formula & space group & method & result \\
\hline
WNb6 & C2/m & r²SCAN & avg. distance from Nb to its 8 NNs 2.841 Å \\
Ta$_{2}$W$_{6}$NbMo & Amm2, orthorhombic & r²SCAN & avg. distance from Nb to its 8 NNs 2.775 Å \\
Ta$_{10}$Nb$_{2}$Ru$_{3}$ & Cm, monoclinic & r²SCAN & avg. distance from Nb to its 8 NNs 2.788 Å; avg. distance from Ta to its 8 NNs 2.814 Å \\
ordered Ta$_{2.5}$Nb$_{0.5}$Te$_{4}$ & Pm, monoclinic & r²SCAN & avg. distance from Nb to its 8 NNs 2.888 Å; avg. distance from Ta to its 8 NNs 2.881 Å \\